| formula | symmetry | case | functional | remark | surface energy [J/m²] |
|---|---|---|---|---|---|
| Ti2GaN | R3m | (11-20) surface, 7.4 Å film | BEEF-vdW | doubtful: it includes the strain energy of another functional's geometry | 2.2 |
| (110)-oriented AuSn surface | P4/mmm | thickness t = 4.9 Å | r²SCAN | - | 0.4 |
| (10-11)-oriented CaMg2P2O8 surface | P-3 | thickness t = 3.8 Å | AM05 | doubtful: it includes the strain energy of another functional's geometry | 0.5 |
| (110)-oriented MgScIrNi surface | F-43m | thickness t = 4.4 Å | HSE06 | doubtful: it includes the strain energy of another functional's geometry | 1.5 |
| (010)-oriented Na2TiNi2S4 surface | C2/m | thickness t = 5.2 Å | HSE06 | doubtful: it includes the strain energy of another functional's geometry | 0.4 |
| (101)-oriented Y5CuGa4 surface | P4/mmm | thickness t = 13.7 Å | HISS | doubtful: it includes the strain energy of another functional's geometry | 1.4 |
| (101)-oriented TiAu4 surface | I4/m | thickness t = 10.1 Å | HSE06 | doubtful: it includes the strain energy of another functional's geometry | 1.6 |
| (11-20)-oriented η-Ti3N2 surface | R-3m | thickness t = 8.9 Å | LDA | doubtful: it includes the strain energy of another functional's geometry | 3.1 |